Computed values

GeSeS₃ (R3̄m)
functional: r2SCAN+rVV10
net magnetic moment μ: 0.00 μB per atom

C₃O₂ (I4̄m2), non-spin-polarized
functional: r2SCAN+rVV10
formation energy per atom: -0.27 eV/atom

CaCo₃Cu₅ (P3m1)
functional: r2SCAN
remark: the magnetic order is undecided
net magnetic moment μ: 0.60 μB per atom

Pd₅AgTe (P4/mmm)
functional: r2SCAN
formation energy per atom: -0.19 eV/atom